First-principles data

1. Ca2Mg3Ag (P63/mmc), (10-10) surface, 5.3 Å film: DFT (r2SCAN) surface energy 0.70 J m⁻²
2. monoclinic Ag2Cr2SiS6(010) surface (C2/m, no. 12), 15.4 Å thick layer: HSE12 (remark: not the ground state) theoretical band gap 2.02 eV
3. tetragonal MnCoSn4 (I422, no. 97): DFT (PBEsol) unit cell dimension a 6.431 Å, unit-cell edge length c 5.322 Å, mass density 8.883 g cm⁻³, mean nearest-neighbour (NN) spacing 2.719 Å, minimum distance between any two atoms 2.661 Å
4. rhombohedral Ti3Nb2Al2C3 (R-3m, no. 166), neutral Nb vacancy, 40-atom supercell, referenced to the pure elements: DFT (PBEsol) E_form 4.95 eV
5. SnSi3Ge4C8 (Fmm2): DFT-LDA (remark: doubtful: it includes the strain energy of another functional's geometry) enthalpy of mixing ΔH_mix from the P-4m2 end members SiGeC2 and SnGeC2 10.66 meV atom⁻¹
6. orthorhombic BaIn2Ga (Amm2, no. 38): DFT (r2SCAN) (remark: doubtful) density of electronic states g(E) within roughly 0.2 eV on either side of the Fermi level 0.385 states/eV per atom
7. orthorhombic Ag2SnTe3(110) surface (Cmc2_1, no. 36), 6.7 Å thick layer: DFT (PBEsol) theoretical direct band gap 0.773 eV
8. monoclinic Fe2Nb2O7 (C2/m, no. 12): DFT (r2SCAN) minimum distance between any two atoms 1.829 Å
9. hexagonal EuCdSn(10-10) surface (P6_3mc, no. 186), 12.7 Å thick layer: MACE-MPA-0 (machine-learned potential) surface energy 0.83 J m⁻²
10. tetragonal VMo (P4/nmm, no. 129): MACE-MPA-0 (machine-learned potential) C44 46.70 GPa, Poisson's ratio (Voigt–Reuss–Hill average) 0.375, polycrystalline longitudinal sound velocity 6.504 km/s, aggregate shear-wave velocity VS 2.910 km/s, elastic Debye temperature θD 399.1 K
11. Sc2GaAl3N6 (P4mm), Co substituting for Al (site 3 of 3), 1 in 12: AM05 (remark: doubtful: it includes the strain energy of another functional's geometry) substitution energy E_sub 3.26 eV
12. tetragonal Hf5CN4(110) surface (I4/mmm, no. 139), 9.0 Å thick layer: DFT (PBEsol) density of electronic states g(E) within roughly 0.2 eV on either side of the Fermi level 0.289 states/eV per atom